Calculated properties

formula; symmetry; case; theory; remark; result
Rh(CH3C(O)CHC(CH2)O)(acac)(ads) → Rh(acac)(ads) + CH3C(O)CHC(CH2)O(ads) on Rh(111); -; acac: acetylacetonate; RPBE//rev-vdW-DF2; this method puts whole depositions too far uphill; reaction energy (each species adsorbed separately) 0.27 eV
m-zirconia; -; Ge dopant on a Zr site (Ge_Zr), net magnetization 1 μB (q = -1), 0 μB (q = -2); r2SCAN + one-dimensional multiphonon theory with HSE06 coupling; "one charge is never the lowest (negative U); such values missed their lab check badly, and real capture can be far faster"; direct multiphonon capture cross-section at 300 K (electron capture at charge -1) 1.6e-16 cm²
gaseous CFCl2; -; name: dichlorofluoromethyl radical; ωB97X-D3(BJ); -; "C-F distance 1.328 Å; C-Cl distance (center to ligand) 1.709 Å; Cl-C-Cl angle 118 degrees; Cl-C-F angle 114 degrees"
clean CoSi2(111) surface with Si–Co–Si trilayer termination; -; "C atom (bonded to F and 2 C; one of 2 alike) of intact adsorbed hexafluorobutadiene, 0.91 nm⁻² coverage"; PBEsol ΔSCF on r2SCAN+rVV10 geometries; "its lab check passed, but had no case like this; at best metastable, as a reacted form is lower"; core-level C 1s binding energy (from the Fermi level, calibrated to one measured line) 286.22 eV
entrance-channel complex of the gas-phase RhCl3 + Al(C2H5)3 → Rh(C2H5)Cl2 + Al(C2H5)2Cl exchange reaction; -; S = 0; ωB97X-D3(BJ); -; "Rh-Al distance (additional bond between the two reactants) 2.33 Å; Rh-Al Mayer bond order (additional bond between the two reactants) 0.57; Rh-C distance (additional bond between the two reactants) 2.33 Å; Rh-C Mayer bond order (additional bond between the two reactants) 0.42; total Hirshfeld charge on the first reactant's atoms -0.36 e"
Ta(CH3)2(a) + H(a) → Ta(CH3)(a) + CH4(a) on TaSi2(10-12) (Si-terminated); -; -; optB88-vdW//rev-vdW-DF2; the same calculation in rev-vdW-DF2 missed its lab check; activation barrier from the separately adsorbed reactants 0.77 eV
a-Al2O3 with a surface OH coverage of 7.2 per nm²; -; reaction OH* + AcOH → OAc* + H2O (AcOH = acetic acid), 1.11 nm² surface unit cell; optB88-vdW//r2SCAN+rVV10; "r2SCAN+rVV10 missed its lab check on barriers; includes a surface proton's move; one patch of a glass that a learned potential made; the slab has a lower form"; activation barrier (from the adsorbed state) 0.53 eV
gaseous Ru(PhEt); -; name: (ethylbenzene)ruthenium; ωB97M-V without VV10//ωB97X-D3(BJ); not checked against measurements; mean static electronic polarizability 18.8 Å³
amorphous In-Ga-Zn oxide (In:Ga:Zn = 10:1:1); -; "In atom (with a share of the trapped electrons; neighbours O at 2.12, 2.18, 2.31 and 2.33 Å; nearest metal In at 3.03 Å; 3.92 Å from the defect) at interstitial H (charge -1; as a hydroxyl; nearest metals In at 2.6 Å, In at 2.6 Å, In at 2.8 Å, In at 2.9 Å and In at 3.0 Å)"; r2SCAN ΔSCF; "not checked against measurements; a learned potential made the glass; it may ionize in a larger cell; metals trap two of the electrons, and in HSE06 such forms are almost never as stable as charge +1; includes a lasting rearrangement of the glass; without the cell's charged background, about 0.2 eV higher per unit of positive charge"; core-level In 3d binding-energy shift (relative to its element's mean in the defect-free film) -0.27 eV
Ru(0001), with a quarter layer of O in hcp hollows (2×2); -; "Cl atom (in Cl3Hf; bonded to Hf) of the adsorbed product of the step HfCl4 → HfCl3* + Cl*, coverage 0.99 per nm²"; r2SCAN on r2SCAN+rVV10 geometries; the product may have lower forms; "Bader charge of Cl (ground state) -0.61 e; Bader charge of Cl (with the core hole, counting its charge) 0.04 e; adsorbate's gain of Bader electrons with the core hole (which overstates the charge transfer) 0.70"
short-circuited IrAl(110)/Hf0.5Zr0.5O2(001)/IrAl(110) capacitor with a ferroelectric Pca2_1 film; -; 8 cation planes thick, ordered alloy, CsCl-type IrAl strained to fit the film, abrupt single-domain model, polarization counted from cubic fluorite, at the interface that the polarization points toward; r2SCAN+rVV10; not checked against measurements; "areal density of contacts from the film's O to the electrode's Al 3.8 per nm²; shortest length of contacts from the film's O to the electrode's Al 1.83 Å; mean length of contacts from the film's O to the electrode's Al 1.89 Å; areal density of contacts from the film's O to the electrode's Ir 2.5 per nm²; shortest length of contacts from the film's O to the electrode's Ir 2.11 Å; mean length of contacts from the film's O to the electrode's Ir 2.16 Å"
gaseous CF2Br2; -; name: dibromodifluoromethane; r2SCAN-D4//ωB97X-D3(BJ); this method's mean absolute error is over its lab check's limit; vertical ionization energy 10.58 eV
Co(EtCp)2 adsorbed on Al/Co-terminated CoAl(110); -; -; rev-vdW-DF2; -; "shortest bond from adsorbate C to surface Co 2.08 Å; shortest bond from adsorbate C to surface Al 2.41 Å; shortest bond from adsorbate H to surface Co 1.69 Å; longest C-C bond length within the adsorbate 1.53 Å; longest Co-C bond length within the adsorbate 2.29 Å; C-H bond length within the adsorbate 1.19 Å"
hydrogen-covered Si(001)-(2×1) surface, apart from the reaction site, with one phosphorus atom directly underneath that site; -; reaction Cl* + H* → HCl(g) (recombinative desorption) at the two atoms of one dimer (Si-Cl and Si-H), surface cell area 2.36 nm²; HSE06-D3(BJ)//r2SCAN+rVV10; "r2SCAN+rVV10 missed its lab check on barriers; its electronic state is in doubt"; "activation barrier 2.16 eV; overall barrier (largest rise from any state to a later one, desorption included) 2.16 eV"
W5Si3 (pentatungsten trisilicide); No. 140; complex of one Si atom on an W site and one W vacancy; r²SCAN; this method missed its lab check on diffusion in compounds; effective formation energy (stoichiometric crystal at 300 °C) 2.67 eV
an isolated pair of neutral Ar and Te atoms; -; lowest electronic state found, relative to the separate atoms; scalar-relativistic MP2; not checked against measurements; "interaction energy (0.9 Å apart) 248.8 eV; interaction energy (1 Å apart) 169.5 eV; interaction energy (1.1 Å apart) 116.9 eV; interaction energy (1.2 Å apart) 80.32 eV; interaction energy (1.3 Å apart) 54.73 eV; interaction energy (1.4 Å apart) 37.04 eV"
amorphous In-Ga-Zn oxide (In:Ga:Zn = 1:1:4); -; "O atom (bonded to 3 In and 1 Ga; 3.26 Å from the defect) at interstitial H (charge -1; as a hydroxyl; nearest metals Zn at 2.3 Å, In at 2.6 Å, Ga at 2.7 Å, In at 2.8 Å and Ga at 2.8 Å)"; r²SCAN; "not checked against measurements; a learned potential made the glass; it may ionize in a larger cell; metals trap two of the electrons, and in HSE06 such forms are almost never as stable as charge +1; without the cell's charged background, about 0.2 eV higher per unit of positive charge; with the core hole its sign may differ"; "initial-state O 1s binding-energy shift (relative to its element's mean in the defect-free film) 0.06 eV; initial-state O 1s binding-energy shift (relative to the same atom without the defect) -0.05 eV"
bare W(110); -; ordered monolayer of the amine C4H11N (R-NH2 → RNH2*, R = butyl), 4.04 molecules per nm², 2 per cell; optB88-vdW on rev-vdW-DF2 geometries; "not checked against measurements; noisy by about 0.05 eV"; work function of the uncoated surface 5.07 eV
Co on the Al site at the (112)[1-10] symmetric tilt grain boundary in θ-CuAl2; -; most energetically favourable site, 1 impurity atom per 0.83 nm²; r²SCAN; a lower, rearranged form isn't counted; "shortest Co-Al distance from the solute 2.42 Å; shortest Co-Cu distance from the solute 2.54 Å; Hirshfeld magnetic moment of the Co solute 0.00 μB; Voronoi volume of the Co solute 12.3 Å³"
gas-phase reaction e + RuH2(PF3)4 → PF3⁺ + RuH2(PF3)3 + 2e; -; -; B2GP-PLYP-D3(BJ)//ωB97X-D3(BJ); not checked against measurements; thermochemical threshold energy at 0 K 13.32 eV
clean AlN(10-10) surface; -; "C atom (in C5H7O2; bonded to 2 C and O) of reacted acetylacetone (enol) (split into C5H7O2 (on Al and N) and H (on N)), 1.08 nm⁻² coverage"; r2SCAN+rVV10; other products may be lower; "shortest bond length C-C 1.34 Å; longest bond length C-C 1.49 Å; bond length C-O 1.37 Å; height above the adsorbate-free surface's top heavy atom 2.5 Å"
MoO2Br adsorbed on Mo(110); -; -; RPBE//rev-vdW-DF2; "the same calculation in rev-vdW-DF2 missed its lab check on binding energies; some starts fell apart, so it may be short-lived"; "harmonic free energy of adsorption at 10 Pa (200 °C) -2.38 eV; harmonic free energy of adsorption at 10 Pa (300 °C) -2.08 eV; harmonic free energy of adsorption at 10 Pa (400 °C) -1.78 eV"
amorphous In-Ga-Zn oxide (In:Ga:Zn = 1:3:2); -; "Ga atom (bonded to 5 O; 3.87 Å from the defect) at interstitial H (charge +1; as a hydroxyl; nearest metals Zn at 2.4 Å, Zn at 2.5 Å, Ga at 2.6 Å, Zn at 2.7 Å and In at 2.7 Å)"; r²SCAN; "such values missed their lab check; a learned potential made the glass"; "quadrupole coupling C_Q of ⁷¹Ga -19.6 MHz; field-gradient asymmetry η 0.61"
single Cl atom on freestanding pristine 1L h-BN; -; -; HSE06-D3(BJ) on r2SCAN+rVV10 geometries; "r2SCAN+rVV10 missed the one such barrier measured; bonds of the sheet break open; the atom probably desorbs more easily than it passes; partly strain, at r2SCAN+rVV10's lattice constant"; barrier to pass through the sheet from where it lands 9.69 eV